At the r2SCAN + spin-orbit coupling level, monoclinic Sc2BiRb3Se6 (space group C2/m, No. 12) shows a valence spin splitting of 0.00 meV, a valence spin splitting coefficient α of 0.00 eV Å, a conduction spin splitting of 0.00 meV and a conduction spin splitting coefficient α of 0.00 eV Å.
According to r2SCAN + spin-orbit coupling, triclinic C13H11NO3S (space group P-1, No. 2) has a valence spin splitting of 0.00 meV, a valence spin splitting coefficient α of 0.00 eV Å, a conduction spin splitting of 0.00 meV and a conduction spin splitting coefficient α of 0.00 eV Å.
At the r2SCAN + spin-orbit coupling level, BaPdF4 (space group Fddd) shows a valence spin splitting of 0.00 meV, a valence spin splitting coefficient α of 0.00 eV Å, a conduction spin splitting of 0.00 meV and a conduction spin splitting coefficient α of 0.00 eV Å.
According to r2SCAN + spin-orbit coupling, monoclinic C12H8N2O5 (space group C2/c, No. 15) has a valence spin splitting of 0.00 meV, a valence spin splitting coefficient α of 0.00 eV Å, a conduction spin splitting of 0.00 meV and a conduction spin splitting coefficient α of 0.00 eV Å.
At the r2SCAN + spin-orbit coupling level, hexagonal AuAgY2Se4 (space group P-6m2, No. 187) shows a valence spin splitting of 0.00 meV and a conduction spin splitting of 0.00 meV.
At the r2SCAN + spin-orbit coupling level, monoclinic PtZnCl6 (space group C2, No. 5) shows a valence spin splitting of 11 meV and a conduction spin splitting of 1 meV.
According to r2SCAN + spin-orbit coupling, monoclinic CoGeSe (space group P21, No. 4) has a valence spin splitting of 19 meV, a conduction spin splitting of 22 meV and a conduction spin splitting coefficient α of 0.18 eV Å.
According to r2SCAN + spin-orbit coupling, rankinite (Ca3Si2O7) has a valence spin splitting of 0.00 meV, a valence spin splitting coefficient α of 0.00 eV Å, a conduction spin splitting of 0.00 meV and a conduction spin splitting coefficient α of 0.00 eV Å.
According to r2SCAN + spin-orbit coupling, monoclinic NaCs5Cl6 (space group C2/m, No. 12) has a valence spin splitting of 0.00 meV, a valence spin splitting coefficient α of 0.00 eV Å, a conduction spin splitting of 0.00 meV and a conduction spin splitting coefficient α of 0.00 eV Å.
At the r2SCAN + spin-orbit coupling level, triclinic C8H11N3O3S (space group P-1, No. 2) shows a valence spin splitting of 0.00 meV, a valence spin splitting coefficient α of 0.00 eV Å, a conduction spin splitting of 0.00 meV and a conduction spin splitting coefficient α of 0.00 eV Å.
At the r2SCAN + spin-orbit coupling level, Co3RhS6 (space group R-3) shows a valence spin splitting of 0.00 meV, a valence spin splitting coefficient α of 0.00 eV Å, a conduction spin splitting of 0.00 meV and a conduction spin splitting coefficient α of 0.00 eV Å.
At the r2SCAN + spin-orbit coupling level, orthorhombic Tl4IBr3 (space group Cmmm, No. 65) shows a valence spin splitting of 0.00 meV, a valence spin splitting coefficient α of 0.00 eV Å, a conduction spin splitting of 0.00 meV and a conduction spin splitting coefficient α of 0.00 eV Å.
According to r2SCAN + spin-orbit coupling, Pb3Bi2O8 (space group C2/m) has a valence spin splitting of 0.00 meV, a valence spin splitting coefficient α of 0.00 eV Å, a conduction spin splitting of 0.00 meV and a conduction spin splitting coefficient α of 0.00 eV Å.
At the r2SCAN + spin-orbit coupling level, rhombohedral BaSrSe2O6 (space group R-3, No. 148) shows a valence spin splitting of 0.00 meV, a valence spin splitting coefficient α of 0.00 eV Å, a conduction spin splitting of 0.00 meV and a conduction spin splitting coefficient α of 0.00 eV Å.
According to r2SCAN + spin-orbit coupling, orthorhombic La2CaH8 (space group Immm, No. 71) has a valence spin splitting of 0.00 meV, a valence spin splitting coefficient α of 0.00 eV Å, a conduction spin splitting of 0.00 meV and a conduction spin splitting coefficient α of 0.00 eV Å.
At the r2SCAN + spin-orbit coupling level, tetragonal TiSrLi2S4 (space group I-42m, No. 121) shows a valence spin splitting of 0.00 meV, a valence spin splitting coefficient α of 0.05 eV Å and a conduction spin splitting of 0.00 meV.
According to r2SCAN + spin-orbit coupling, scheelite-type CrSrO4 has a valence spin splitting of 0.00 meV, a valence spin splitting coefficient α of 0.00 eV Å, a conduction spin splitting of 0.00 meV and a conduction spin splitting coefficient α of 0.00 eV Å.
According to r2SCAN + spin-orbit coupling, double perovskite WMgLaNaO6 (space group C2/m, No. 12) has a valence spin splitting of 0.00 meV, a valence spin splitting coefficient α of 0.00 eV Å, a conduction spin splitting of 0.00 meV and a conduction spin splitting coefficient α of 0.00 eV Å.
At the r2SCAN + spin-orbit coupling level, tetragonal TlCsSe (space group P4/nmm, No. 129) shows a valence spin splitting of 0.00 meV, a valence spin splitting coefficient α of 0.00 eV Å, a conduction spin splitting of 0.00 meV and a conduction spin splitting coefficient α of 0.00 eV Å.
According to r2SCAN + spin-orbit coupling, triclinic C8H11N5O4 (space group P-1, No. 2) has a valence spin splitting of 0.00 meV, a valence spin splitting coefficient α of 0.00 eV Å, a conduction spin splitting of 0.00 meV and a conduction spin splitting coefficient α of 0.00 eV Å.
At the r2SCAN + spin-orbit coupling level, C14H10Cl2N2 (space group P21/c) shows a valence spin splitting of 0.00 meV, a valence spin splitting coefficient α of 0.00 eV Å, a conduction spin splitting of 0.00 meV and a conduction spin splitting coefficient α of 0.00 eV Å.
At the r2SCAN + spin-orbit coupling level, orthorhombic CdPb3Cl8 (space group C222, No. 21) shows a valence spin splitting of 0.00 meV, a conduction spin splitting of 6 meV and a conduction spin splitting coefficient α of 0.32 eV Å.
According to r2SCAN + spin-orbit coupling, trigonal PtTl2As2S6 (space group P-3, No. 147) has a valence spin splitting of 0.00 meV, a valence spin splitting coefficient α of 0.00 eV Å, a conduction spin splitting of 0.00 meV and a conduction spin splitting coefficient α of 0.00 eV Å.
At the r2SCAN + spin-orbit coupling level, rhombohedral Hf3PbRb2O8 (space group R3m, No. 160) shows a valence spin splitting of 12 meV, a conduction spin splitting of 12 meV and a conduction spin splitting coefficient α of 0.20 eV Å.
According to r2SCAN + spin-orbit coupling, cubic HgK2Se (space group Fm-3m, No. 225) has a valence spin splitting of 0.00 meV, a valence spin splitting coefficient α of 0.00 eV Å, a conduction spin splitting of 0.00 meV and a conduction spin splitting coefficient α of 0.00 eV Å.
According to r2SCAN + spin-orbit coupling, tetragonal CdNaKTe2 (space group I-4m2, No. 119) has a valence spin splitting of 18 meV, a valence spin splitting coefficient α of 0.16 eV Å, a conduction spin splitting of 0.00 meV and a conduction spin splitting coefficient α of 0.23 eV Å.
According to r2SCAN + spin-orbit coupling, AgMgVO4 (space group Pnma) has a valence spin splitting of 0.00 meV, a valence spin splitting coefficient α of 0.00 eV Å, a conduction spin splitting of 0.00 meV and a conduction spin splitting coefficient α of 0.00 eV Å.
At the r2SCAN + spin-orbit coupling level, monoclinic AlCsP2SeS6 (space group C2, No. 5) shows a valence spin splitting of 33 meV and a conduction spin splitting of 7 meV.
According to r2SCAN + spin-orbit coupling, tetragonal AuLi3O2 (space group P42/mnm, No. 136) has a valence spin splitting of 0.00 meV, a valence spin splitting coefficient α of 0.00 eV Å, a conduction spin splitting of 0.00 meV and a conduction spin splitting coefficient α of 0.00 eV Å.
According to r2SCAN + spin-orbit coupling, C9H12N4S (space group P-1) has a valence spin splitting of 0.00 meV, a valence spin splitting coefficient α of 0.00 eV Å, a conduction spin splitting of 0.00 meV and a conduction spin splitting coefficient α of 0.00 eV Å.
According to r2SCAN + spin-orbit coupling, triclinic C12H26S2 (space group P-1, No. 2) has a valence spin splitting of 0.00 meV, a valence spin splitting coefficient α of 0.00 eV Å, a conduction spin splitting of 0.00 meV and a conduction spin splitting coefficient α of 0.00 eV Å.
According to r2SCAN + spin-orbit coupling, trigonal InSiS3 (space group P-31m, No. 162) has a valence spin splitting of 0.00 meV, a valence spin splitting coefficient α of 0.00 eV Å, a conduction spin splitting of 0.00 meV and a conduction spin splitting coefficient α of 0.00 eV Å.